Calculated properties

| formula | case | theory | remark | result |
|---|---|---|---|---|
| In_Hf point defect close to the interface of amorphous HfO2 on amorphous InGa3Zn2O8 | z = 1.4 Å into a-HfO2 (z = 0 at interface 2), bonding neighbors: 6 O | HISS | one site in one model; involves a charge at which the stack's own anions bond to each other; not converged with the cell's size; the same calculation in HSE06 missed its lab check | (+1/-1) charge transition level above the a-InGa3Zn2O8 VBM 1.71 eV |
| Ga_i point defect near the interface of a-Al2O3 on a-InGa3Zn2O8 | 6.8 Å into the amorphous InGa3Zn2O8 from interface 1, bonded to 4 O at charge +3, bonded to 1 In + 3 O at charge +1 | r2SCAN meta-GGA | one site in one model; one charge is only metastable; the glass itself may hold the carrier; not converged with the cell's size; the same calculation in HSE06 missed its lab check | (+3/+1) charge transition level above the a-InGa3Zn2O8 VBM 2.14 eV |